Relaxed structures from a DFT study of C on Ga's site at the Ga core of the Frank partial of vacancy type in GaAs (F-43m)

They can include metastable forms and reference structures, such as a clean host or a free molecule. Learned potentials proposed many of the starting structures, and made any amorphous part.

The defect in the dipole's cell (As308CGa307, charge +1), relaxed in r2SCAN:
616
Lattice="21.3215 -21.2769 -1.8854 20.0624 21.2769 1.9412 0 0 16.0337" pbc="T T T"
As 23.99 -11.853 0.048
Ga 26.314 -11.009 0.026
As 26.349 -8.524 0.03
Ga 28.632 -7.57 0.005
As 33.07 -7.48 0.03
Ga 7.864 -6.644 0.043
As 28.766 -5.062 0.021
Ga 24.009 -4.541 0.04
As 7.913 -4.174 0.031
C 30.46 -3.883 0.027
As 35.272 -3.743 0.049
Ga 10.278 -3.62 -0.032
Ga 3.347 -2.96 0.03
As 24.091 -2.112 0.038
Ga 29.635 -1.993 0.026
Ga 26.349 -1.24 0.022
As 3.494 -0.475 0.042
As 37.71 -0.351 0.049
As 19.109 -18.338 0.091
Ga 21.498 -17.574 0.093
As 21.591 -15.108 0.071
Ga 23.95 -14.326 0.059
Ga 16.944 -14.104 0.076
As 17.001 -11.638 0.07
Ga 19.347 -10.95 0.064
Ga 12.43 -10.405 0.077
As 19.382 -8.499 0.062
As 12.448 -7.949 0.089
Ga 21.704 -7.756 0.051
Ga 14.817 -7.389 0.058
Ga 35.268 -6.272 0.05
As 21.715 -5.312 0.052
As 14.853 -4.957 0.06
Ga 17.199 -4.324 0.065
Ga 37.636 -2.845 0.055
As 17.253 -1.905 0.087
Ga 19.568 -1.169 0.067
Ga 12.706 -0.596 0.095
Ga 14.956 2.123 0.215
As 12.603 1.736 0.873
As 31.64 -4.232 1.72
Ga 9.47 7.556 1.786
As 27.798 -1.952 1.948
As 7.357 6.176 1.937
As 14.086 7.663 1.924
As 9.53 10.016 1.874
As 16.303 11.028 1.949
Ga 11.685 11.31 1.911
Ga 27.456 -14.299 2.032
As 27.468 -11.794 2.039
Ga 29.678 -10.651 2.012
As 22.856 -8.582 2.048
As 29.754 -8.184 2.044
Ga 25.167 -7.765 2.032
Ga 31.824 -6.769 1.97
As 25.206 -5.313 2.006
Ga 27.466 -4.366 2.008
As 4.499 -3.839 2.033
Ga 6.891 -3.171 2.035
Ga 33.971 -2.888 1.958
Ga 22.998 -1.243 2.044
As 7.171 -0.657 2.023
As 34.071 -0.29 2.034
Ga 4.811 0.312 2.021
Ga 31.872 0.957 2.007
As 22.994 1.181 2.043
Ga 25.3 1.952 2.024
As 4.967 2.814 2.01
As 32.149 3.448 2.009
Ga 7.375 3.598 2.018
Ga 34.534 4.023 2.022
As 25.308 4.357 2.022
As 18.537 4.527 2.043
Ga 27.659 4.904 2.011
Ga 20.825 5.305 2.026
As 34.648 6.511 2.013
As 27.73 7.341 2
As 20.843 7.744 1.993
Ga 30.104 7.86 2.007
Ga 23.159 8.478 1.996
Ga 16.334 8.585 1.962
As 30.125 10.317 1.999
As 23.186 10.921 1.982
Ga 25.527 11.599 1.989
Ga 18.61 11.865 1.964
As 25.56 14.048 1.978
As 18.63 14.321 1.955
Ga 20.972 15.102 1.966
As 21.033 17.562 1.958
As 22.679 -18.409 2.102
Ga 17.939 -17.487 2.092
As 25.116 -15.15 2.066
As 18.065 -15.009 2.08
Ga 20.427 -14.274 2.076
As 20.486 -11.81 2.066
As 13.55 -11.335 2.07
Ga 22.822 -11.041 2.053
Ga 15.902 -10.714 2.073
As 15.927 -8.264 2.073
As 8.959 -7.569 2.055
Ga 18.274 -7.619 2.066
Ga 11.309 -6.964 2.064
As 18.304 -5.182 2.071
As 11.326 -4.48 2.07
Ga 20.618 -4.451 2.059
Ga 13.736 -4.114 2.066
As 20.695 -2.015 2.064
As 13.713 -1.719 2.075
Ga 16.089 -1.071 2.081
Ga 38.953 0.46 2.05
As 16.258 1.321 2.092
Ga 18.525 2.097 2.061
Ga 13.993 5.267 2.126
As 11.57 4.742 2.537
As 12.748 1.498 3.389
As 10.848 6.88 3.663
Ga 30.496 -3.865 3.933
Ga 12.892 8.28 3.91
As 12.888 10.715 3.926
As 15.138 14.252 3.945
As 17.487 17.597 3.947
As 19.966 20.875 3.948
Ga 26.272 -11.048 4.046
As 26.278 -8.587 4.045
As 12.452 -7.936 4.045
Ga 28.503 -7.593 4.034
As 33.029 -7.399 3.996
Ga 35.246 -6.245 4.041
As 21.748 -5.305 4.048
As 28.478 -5.195 4.037
Ga 24.058 -4.546 4.027
As 35.185 -3.723 3.995
Ga 3.346 -2.964 4.03
Ga 37.586 -2.846 4.034
As 24.145 -2.112 4.032
As 3.498 -0.48 4
As 37.704 -0.352 4.048
Ga 1.16 0.395 3.995
As 30.546 0.509 4.04
Ga 35.364 0.521 4.043
As 26.422 1.153 4.032
Ga 21.864 2.022 4.048
Ga 15.044 2.117 4.029
As 8.554 2.608 4.046
As 35.616 3.05 4.03
Ga 3.748 3.647 3.995
As 28.741 4.126 4.049
As 21.917 4.454 4.037
Ga 31.129 4.473 4.029
Ga 24.225 5.191 4.042
Ga 17.431 5.35 4.047
As 31.216 6.932 4.014
Ga 33.578 7.483 4.019
As 24.273 7.62 4.002
As 17.436 7.783 3.988
Ga 26.615 8.265 3.984
Ga 19.733 8.586 3.999
As 26.643 10.701 3.985
As 19.745 11.035 3.977
Ga 29.016 11.248 4
Ga 15.128 11.773 3.952
Ga 22.073 11.794 3.984
As 22.114 14.251 3.974
Ga 24.47 14.963 3.984
Ga 17.459 15.127 3.955
Ga 19.863 18.399 3.959
As 19.104 -18.345 4.1
Ga 21.492 -17.585 4.106
As 21.58 -15.121 4.084
Ga 23.935 -14.346 4.074
Ga 16.949 -14.102 4.082
As 23.96 -11.88 4.062
As 17.007 -11.637 4.074
Ga 19.354 -10.946 4.07
Ga 12.439 -10.39 4.059
As 19.392 -8.495 4.066
Ga 21.716 -7.751 4.055
Ga 14.817 -7.368 4.084
Ga 7.857 -6.64 4.06
As 14.845 -4.931 4.093
Ga 17.196 -4.321 4.076
As 7.898 -4.167 4.065
As 17.252 -1.901 4.068
Ga 29.537 -1.669 4.056
Ga 19.565 -1.162 4.057
Ga 26.409 -1.223 4.068
Ga 12.713 -0.788 4.136
Ga 8.247 0.106 4.148
As 19.566 1.267 4.091
As 15.168 4.512 4.089
Ga 10.269 -3.644 4.177
Ga 11.028 3.089 4.253
As 10.355 -1.225 4.816
Ga 28.627 1.84 4.803
Ga 9.556 7.322 5.786
As 9.599 9.879 5.83
As 7.346 6.144 5.899
As 13.99 7.534 5.944
Ga 11.661 11.355 5.901
Ga 27.491 -14.319 6.046
As 27.487 -11.81 6.035
Ga 29.712 -10.673 5.954
As 29.773 -8.19 6.002
Ga 31.872 -6.757 6.025
As 31.855 -4.243 5.977
As 4.459 -3.856 6.045
Ga 34.042 -2.94 6.04
Ga 23 -1.259 6.044
As 34.126 -0.33 6.047
Ga 4.663 0.333 6.03
Ga 31.948 0.891 6.038
As 22.956 1.166 6.046
Ga 25.234 1.909 6.033
As 4.95 2.817 5.999
As 32.159 3.422 6.029
Ga 7.375 3.593 6.017
Ga 34.532 4.029 6.034
As 25.35 4.338 6.026
Ga 27.676 5.066 6.032
Ga 20.811 5.293 6.044
As 34.654 6.515 6.025
As 27.714 7.46 6.015
As 20.857 7.735 6.001
Ga 30.11 7.882 6.013
Ga 16.247 8.521 5.982
Ga 23.17 8.478 6.006
As 30.135 10.335 6.006
As 23.187 10.919 5.992
As 16.275 10.986 5.964
Ga 25.533 11.578 5.998
Ga 18.587 11.845 5.976
As 25.56 14.032 5.992
As 18.616 14.308 5.965
Ga 20.962 15.093 5.973
As 21.03 17.556 5.964
As 22.687 -18.41 6.114
Ga 17.937 -17.488 6.101
As 25.134 -15.153 6.074
As 18.061 -15.008 6.089
Ga 20.421 -14.276 6.085
As 20.478 -11.812 6.076
As 13.542 -11.312 6.077
Ga 22.812 -11.045 6.066
Ga 15.903 -10.725 6.078
As 22.842 -8.586 6.063
As 15.932 -8.281 6.075
Ga 25.148 -7.768 6.052
As 8.974 -7.577 6.062
Ga 18.276 -7.624 6.072
Ga 11.36 -7.092 6.077
As 25.157 -5.316 6.054
As 18.31 -5.189 6.071
As 11.415 -4.665 6.085
Ga 20.626 -4.459 6.055
Ga 27.409 -4.387 6.053
Ga 13.752 -4.011 6.102
Ga 6.83 -3.172 6.066
As 20.686 -2.025 6.059
As 27.769 -1.961 6.054
As 13.863 -1.566 6.144
Ga 16.212 -1.028 6.091
As 6.921 -0.642 6.084
Ga 38.957 0.452 6.058
As 16.061 1.375 6.136
Ga 18.394 2.113 6.081
As 18.509 4.539 6.072
Ga 13.896 5.084 6.076
As 12.107 3.44 6.386
As 10.384 -1.19 7.343
Ga 28.623 1.837 7.273
As 10.703 6.87 7.843
Ga 12.815 8.232 7.928
As 12.848 10.705 7.92
As 15.113 14.262 7.941
As 17.457 17.604 7.94
Ga 26.286 -11.048 8.044
As 26.292 -8.589 8.048
Ga 28.537 -7.626 8.023
As 33.045 -7.422 8.047
As 28.52 -5.215 8.037
As 7.914 -4.175 8.049
Ga 30.551 -3.877 8.049
Ga 10.279 -3.62 7.985
Ga 3.334 -2.961 8.047
Ga 29.573 -1.682 8.048
Ga 26.369 -1.213 8.037
Ga 8.332 0.202 7.963
Ga 1.155 0.394 8.034
As 30.548 0.514 8.035
As 26.411 1.161 8.034
As 8.586 2.819 8.045
As 35.618 3.049 8.038
Ga 3.766 3.647 8.004
As 28.741 4.127 8.019
As 21.928 4.447 8.041
Ga 31.129 4.489 8.019
Ga 24.232 5.184 8.017
As 31.216 6.944 8.018
Ga 33.576 7.5 8.023
As 24.274 7.615 8.015
As 17.442 7.787 7.985
Ga 26.613 8.269 8.039
Ga 19.738 8.586 7.994
As 26.64 10.702 8.016
As 19.742 11.034 7.983
Ga 29.013 11.244 8.011
Ga 15.094 11.774 7.951
Ga 22.07 11.79 7.993
As 22.102 14.245 7.983
Ga 24.455 14.951 7.99
Ga 17.441 15.133 7.958
Ga 19.848 18.401 7.957
As 19.987 20.878 7.954
As 19.103 -18.344 8.108
Ga 21.491 -17.582 8.11
As 21.581 -15.119 8.088
Ga 23.938 -14.342 8.076
Ga 16.949 -14.098 8.093
As 23.968 -11.878 8.065
As 17.004 -11.634 8.087
Ga 19.349 -10.947 8.081
Ga 12.433 -10.402 8.095
As 19.383 -8.497 8.078
As 12.452 -7.947 8.106
Ga 21.704 -7.755 8.068
Ga 14.821 -7.387 8.076
Ga 7.864 -6.645 8.061
Ga 35.256 -6.248 8.067
As 21.715 -5.309 8.069
As 14.862 -4.956 8.078
Ga 24.011 -4.546 8.057
Ga 17.211 -4.325 8.083
As 35.244 -3.725 8.065
Ga 37.611 -2.849 8.071
As 24.117 -2.113 8.055
As 17.266 -1.906 8.105
Ga 19.584 -1.172 8.084
Ga 12.706 -0.596 8.111
As 3.49 -0.476 8.058
As 37.707 -0.354 8.064
Ga 35.365 0.521 8.058
As 19.579 1.258 8.053
Ga 21.876 2.013 8.056
As 15.109 4.532 8.121
Ga 17.386 5.356 8.081
Ga 14.957 2.126 8.235
Ga 10.729 4.358 8.163
As 12.603 1.737 8.884
Ga 9.466 7.57 9.801
As 14.074 7.687 9.94
As 9.528 10.033 9.891
Ga 11.668 11.359 9.927
Ga 29.682 -10.629 10.033
As 29.76 -8.162 10.047
Ga 27.409 -4.397 10.033
As 4.495 -3.839 10.047
Ga 6.888 -3.171 10.049
As 27.75 -1.968 10.034
As 7.169 -0.656 10.039
Ga 4.809 0.312 10.037
Ga 31.895 1.007 10.036
As 4.966 2.814 10.026
As 32.163 3.485 10.038
Ga 7.374 3.601 10.033
Ga 34.546 4.038 10.039
As 25.308 4.354 10.046
Ga 27.653 4.92 10.049
Ga 20.828 5.303 10.043
As 7.357 6.18 9.954
As 34.655 6.522 10.029
As 27.73 7.353 10.029
As 20.846 7.742 10.01
Ga 30.107 7.861 10.028
Ga 23.161 8.476 10.015
Ga 16.327 8.598 9.978
As 30.128 10.319 10.018
As 23.186 10.92 10
As 16.289 11.042 9.965
Ga 25.528 11.596 10.011
Ga 18.599 11.873 9.98
As 25.56 14.045 9.997
As 18.614 14.33 9.971
Ga 20.96 15.104 9.983
As 21.013 17.564 9.975
As 22.678 -18.41 10.118
Ga 17.938 -17.489 10.11
As 25.116 -15.152 10.083
As 18.063 -15.011 10.097
Ga 20.424 -14.278 10.094
Ga 27.457 -14.297 10.051
As 20.48 -11.814 10.084
As 27.472 -11.793 10.055
As 13.55 -11.336 10.088
Ga 22.815 -11.048 10.072
Ga 15.902 -10.715 10.091
As 22.843 -8.589 10.069
As 15.929 -8.264 10.092
Ga 25.151 -7.774 10.053
As 8.96 -7.57 10.072
Ga 18.277 -7.62 10.086
Ga 11.31 -6.965 10.081
Ga 31.874 -6.759 10.066
As 25.156 -5.321 10.056
As 18.313 -5.183 10.092
As 11.329 -4.481 10.086
Ga 20.63 -4.454 10.085
As 31.855 -4.249 10.121
Ga 13.739 -4.113 10.082
Ga 34.026 -2.924 10.074
As 20.712 -2.017 10.084
As 13.715 -1.718 10.09
Ga 23.02 -1.25 10.072
Ga 16.093 -1.073 10.094
As 34.07 -0.3 10.053
Ga 38.949 0.453 10.066
As 23.001 1.176 10.066
As 16.261 1.32 10.107
Ga 25.307 1.948 10.056
Ga 18.528 2.096 10.077
As 18.54 4.526 10.059
Ga 13.988 5.286 10.141
As 11.567 4.754 10.556
As 12.747 1.501 11.4
As 10.843 6.893 11.679
Ga 12.881 8.308 11.929
Ga 28.503 -7.595 12.036
Ga 3.345 -2.963 12.044
Ga 29.538 -1.676 11.991
Ga 26.406 -1.23 12.035
As 3.497 -0.479 12.017
Ga 1.159 0.394 12.012
As 30.559 0.496 12.04
Ga 35.368 0.521 12.042
Ga 15.042 2.12 12.039
As 35.616 3.05 12.048
Ga 3.748 3.647 12.012
As 31.215 6.929 12.038
Ga 33.577 7.481 12.037
As 24.274 7.618 12.021
As 17.433 7.786 11.999
Ga 26.618 8.258 12.018
Ga 19.731 8.588 12.013
As 26.645 10.696 12.01
As 12.866 10.75 11.95
As 19.741 11.037 11.989
Ga 29.017 11.246 12.018
Ga 15.115 11.788 11.972
Ga 22.07 11.795 11.999
As 15.12 14.267 11.968
As 22.11 14.252 11.987
Ga 24.467 14.964 12
Ga 17.444 15.134 11.977
As 17.455 17.602 11.979
Ga 19.842 18.398 11.981
As 19.963 20.874 11.966
As 19.107 -18.342 12.118
Ga 21.495 -17.584 12.122
As 21.58 -15.121 12.101
Ga 23.936 -14.346 12.09
Ga 16.944 -14.108 12.099
As 23.96 -11.88 12.079
As 17.004 -11.642 12.092
Ga 26.272 -11.049 12.058
Ga 19.351 -10.949 12.089
Ga 12.436 -10.395 12.077
As 26.277 -8.588 12.062
As 19.39 -8.498 12.088
As 12.45 -7.94 12.062
Ga 21.714 -7.754 12.079
Ga 14.815 -7.37 12.101
As 33.03 -7.402 12.099
Ga 7.856 -6.64 12.075
Ga 35.247 -6.247 12.087
As 21.746 -5.308 12.089
As 28.476 -5.198 12.053
As 14.844 -4.933 12.11
Ga 24.056 -4.549 12.084
Ga 17.195 -4.323 12.093
As 7.898 -4.166 12.078
As 35.184 -3.725 12.116
Ga 37.586 -2.847 12.106
As 24.142 -2.116 12.087
As 17.252 -1.904 12.082
Ga 19.564 -1.164 12.071
As 37.706 -0.354 12.071
As 26.423 1.147 12.074
As 19.566 1.266 12.107
Ga 21.864 2.02 12.067
As 8.554 2.61 12.061
As 28.744 4.101 12.073
As 15.167 4.515 12.097
As 21.918 4.453 12.055
Ga 31.129 4.47 12.063
Ga 24.225 5.19 12.064
Ga 17.43 5.352 12.06
Ga 30.494 -3.87 12.162
Ga 10.268 -3.644 12.192
Ga 12.712 -0.785 12.15
Ga 8.246 0.107 12.164
Ga 11.028 3.092 12.266
As 10.355 -1.224 12.831
Ga 28.642 1.81 12.829
Ga 9.556 7.322 13.804
As 9.599 9.878 13.849
As 7.346 6.144 13.917
As 13.988 7.532 13.95
Ga 29.709 -10.695 13.973
As 29.769 -8.213 14.005
Ga 4.664 0.334 14.047
As 4.951 2.817 14.016
Ga 7.375 3.594 14.034
As 25.346 4.334 14.049
As 34.647 6.504 14.043
As 27.717 7.424 14.043
As 20.855 7.736 14.014
Ga 30.107 7.877 14.034
Ga 16.246 8.52 13.995
Ga 23.168 8.479 14.021
As 30.132 10.33 14.025
As 23.186 10.921 14.006
As 16.275 10.985 13.975
Ga 11.662 11.352 13.962
Ga 25.532 11.58 14.014
Ga 18.586 11.844 13.99
As 25.559 14.034 14.006
As 18.615 14.308 13.978
Ga 20.961 15.093 13.989
As 21.029 17.556 13.978
As 22.691 -18.407 14.131
Ga 17.942 -17.484 14.119
As 25.135 -15.151 14.091
As 18.063 -15.006 14.107
Ga 20.424 -14.273 14.103
Ga 27.49 -14.32 14.065
As 20.483 -11.809 14.095
As 27.484 -11.81 14.051
As 13.536 -11.321 14.095
Ga 22.818 -11.04 14.085
Ga 15.897 -10.731 14.095
As 22.853 -8.58 14.085
As 15.927 -8.286 14.093
Ga 25.163 -7.761 14.073
As 8.973 -7.577 14.078
Ga 18.271 -7.627 14.091
Ga 11.358 -7.093 14.093
Ga 31.825 -6.769 14.119
As 25.204 -5.311 14.104
As 18.299 -5.192 14.093
As 11.412 -4.665 14.1
Ga 20.612 -4.459 14.081
Ga 27.462 -4.361 14.079
Ga 13.748 -4.011 14.117
As 4.462 -3.854 14.058
Ga 6.832 -3.172 14.08
As 20.667 -2.025 14.08
As 27.807 -1.948 14.135
Ga 22.975 -1.256 14.073
Ga 16.209 -1.028 14.103
As 6.922 -0.641 14.1
As 34.14 -0.322 14.067
Ga 38.959 0.455 14.076
Ga 31.945 0.845 14.057
As 22.95 1.168 14.067
As 16.057 1.376 14.148
Ga 25.229 1.909 14.061
Ga 18.39 2.113 14.095
As 32.15 3.389 14.058
Ga 34.523 4.015 14.053
As 18.507 4.539 14.085
Ga 27.686 5.019 14.07
Ga 13.896 5.082 14.085
Ga 20.808 5.294 14.058
Ga 33.99 -2.906 14.155
As 13.86 -1.566 14.158
As 31.643 -4.23 14.373
As 12.11 3.436 14.399
Ga 28.65 1.704 15.304
As 10.384 -1.19 15.358
As 10.704 6.858 15.859
Ga 12.826 8.201 15.948
As 12.871 10.666 15.946
Ga 8.333 0.201 15.98
As 30.574 0.281 16.043
Ga 3.768 3.648 16.022
As 28.753 4.027 16.043
Ga 31.122 4.472 16.036
Ga 24.227 5.188 16.034
As 31.208 6.928 16.036
Ga 33.568 7.489 16.041
As 24.271 7.618 16.03
As 17.443 7.783 15.997
Ga 19.738 8.584 16.008
As 26.639 10.698 16.03
As 19.744 11.032 15.996
Ga 29.01 11.244 16.027
Ga 15.107 11.758 15.973
Ga 22.071 11.79 16.007
As 15.132 14.245 15.965
As 22.105 14.245 15.996
Ga 24.456 14.953 16.004
Ga 17.456 15.126 15.981
As 17.488 17.598 15.973
Ga 19.869 18.402 15.98
As 19.99 20.879 15.973
Ga 1.159 0.396 16.052
Ga 35.37 0.531 16.077
As 26.4 1.136 16.05
As 19.571 1.261 16.069
Ga 21.867 2.019 16.071
As 8.586 2.816 16.062
As 35.623 3.052 16.056
As 15.109 4.528 16.131
As 21.923 4.451 16.057
Ga 17.386 5.353 16.095
Ga 26.612 8.265 16.051
Ga 10.73 4.348 16.178
